We ran DFT (PBEsol) on monoclinic Ni2YLaO5 (Pm) and found that its bulk elastic modulus is 153 GPa. We ran EV93 on Ta substituting for Cr in CrF5 (Pbcm) (1 in 4) and found that its calculated largest spacing between adjacent energy levels near the Fermi level is 1.255 eV and its calculated E_LUMO − E_HOMO is 0.136 eV. We ran PET-OMat-S (machine-learned potential) on orthorhombic AlPd2 (Pnma) and found that its mean atomic volume is 15 A^3/atom. We ran r2SCAN meta-GGA on CsCl-type cobalt monosilicide (Pm-3m) and found that its density of states within about 0.4 eV of the Fermi energy is 0.509 states/eV per atom, its spin polarisation in the vicinity of the Fermi level is -64.91 % and its largest on-site spin moment is 0.930 μ_B. We ran N12 on tetragonal Hf5Te4 (I4/m) and found that its density of states within about 0.4 eV of the Fermi energy is 0.592 states/eV per atom. When trigonal NiIr2Ru3 (P3m1) is calculated with SevenNet-l3i5 (machine-learned potential), the ΔH_f is 0.1 eV/atom. We ran r²SCAN+rVV10 on a substitutional tantalum impurity at the chromium site in C40 chromium disilicide (P6_222) (1 of 9 replaced) and found that its energy of substitution is 0.3 eV. When triclinic Au2GeBi2 (P-1) is calculated with DFT (PBEsol), the density of states within about 0.2 eV of the Fermi energy is 0.413 states/eV per atom. We ran HSE06 hybrid DFT on Al substituting for Ge (next to 2 Ge, 3 Si and 5 W) in W4MoGe5Si5 (P1) (1 in 10) and found that its density of states within about 0.4 eV of the Fermi energy is 0.162 states/eV per atom. When the (100) surface of BaMnFeP2 (I-4m2) (7.6 Å film) is calculated with r2SCAN meta-GGA, the calculated bandgap energy is 0.0 eV. When the (100) surface of Rb2UO4 (I4/mmm) (10.8 Å film) is calculated with HSE06 hybrid DFT, the calculated E_g^dir is 2.897 eV. When Pd substituting for Mo (6-fold site) in Mo3B2 (P4/mbm) (1 in 18) is calculated with DFT (PBEsol), the density of states within about 0.4 eV of the Fermi energy is 0.499 states/eV per atom. When a substitutional phosphorus impurity at the sulfur site (next to 1 Cu, 1 Hf and 2 Sc) in orthorhombic HfCuScS4 (Imma) (1 of 16 replaced) is calculated with r2SCAN meta-GGA, the energy of substitution is 2.6 eV. When tetragonal CrNa3O4 (100) (I-42m) (film 7.5 angstroms in thickness) is calculated with r²SCAN+rVV10 (remark: doubtful: it includes the strain energy of another functional's geometry), the surface energy is 0.8 J/m^2. We ran MS-PBEl on the (100) surface of orthorhombic nickel bismuthide (NiBi) (Cmcm) (film 3.7 angstroms in thickness) (remark: doubtful: it includes the strain energy of another functional's geometry) and found that its surface energy is 0.5 J/m^2. When rhombohedral Pd2Cr2C (R-3m) is calculated with r2SCAN meta-GGA, the calculated bandgap energy is 0.0 eV. When tetragonal Zn3TiZr2 (101) (P4/mmm) (film 12.2 angstroms in thickness) is calculated with HISS (remark: doubtful: it includes the strain energy of another functional's geometry), the surface energy is 2.1 J/m^2. We ran DFT (PBEsol) on a substitutional aluminum impurity at the silicon site in orthorhombic Ba2SiSe4 (Ama2) (1 of 4 replaced) and found that its calculated largest spacing between adjacent energy levels near the Fermi level is 2.474 eV and its calculated E_LUMO − E_HOMO is 0.000 eV. We ran PET-MAD-S 1.6 (machine-learned potential) on a neutral sulfur vacancy defect (site 2 of 3) in monoclinic ordered GeS0.375Se0.5Te0.125 (Pm) (32-atom cell, μ_i = μ_i(pure element)) (remark: doubtful: it includes the strain energy of another functional's geometry) and found that its formation energy is 2.3 eV. We ran PET-OMat-S (machine-learned potential) on tetragonal IrFe8 (100) (I4/mmm) (film 8.5 angstroms in thickness) and found that its surface energy is 2.5 J/m^2. When cubic AlCu2Pt (110) (F-43m) (film 6.3 angstroms in thickness) is calculated with SOGGA, the calculated bandgap energy is 0.0 eV. When hexagonal Sn2Ta (0001) (P6_222) (film 12.3 angstroms in thickness) is calculated with DFT (PBEsol), the surface energy is 1.4 J/m^2. We ran r2SCAN meta-GGA on neutral iridium on the ruthenium site in cubic Ir3Ru (Pm-3m) (supercell size: 32 atoms) and found that its density of states within about 0.4 eV of the Fermi energy is 0.862 states/eV per atom. We ran BLYP on tetragonal ZnPtIrZr (100) (I-4m2) (film 4.1 angstroms in thickness) (remark: doubtful: it includes the strain energy of another functional's geometry) and found that its surface energy is 1.6 J/m^2. We ran Stillinger-Weber (force field) on monoclinic Zn4Cd2STeSe4 (Cm) and found that its bulk elastic modulus is 68 GPa. We ran DFT (PBEsol) on W4Os8Ga3Sn (I4/mmm) (remark: doubtful: the cell and its end members may not have kept one structure) and found that its E_mix (ref. WOs2Ga and WOs2Sn, both P4/mmm) is 15.47 meV per atom. We ran HSE12 on monoclinic InCu2Se2S (Cc) and found that its density of states within about 0.4 eV of the Fermi energy is 0.361 states/eV per atom. We ran HSE06 hybrid DFT on the (100) surface of Cs2AgAuCl6 (I4/mmm) (3.6 Å film) and found that its electron affinity χ is 4.5 eV. We ran PBEsol+D3 on orthorhombic ordered Hg0.25Zn0.75S (Amm2) (remark: doubtful: it includes the strain energy of another functional's geometry) and found that its ΔH_f is -0.7 eV/atom. When neutral tellurium on the bromine site in a sheet of RhTeBr (supercell size: 36 atoms) is calculated with HSE06 hybrid DFT, the calculated largest spacing between adjacent energy levels near the Fermi level is 0.499 eV and the calculated E_LUMO − E_HOMO is 0.000 eV. We ran DFT (PBEsol) on rhombohedral V7Ba8O22 (R-3m) (remark: doubtful: the average over energy may be far from the value at the Fermi level itself, and can even change the other way) and found that its density of states within about 0.4 eV of the Fermi energy is 0.341 states/eV per atom. When tetragonal ZrYAs (100) (P4/nmm) (film 10.2 angstroms in thickness) is calculated with AM05, the workfunction is 2.9 eV.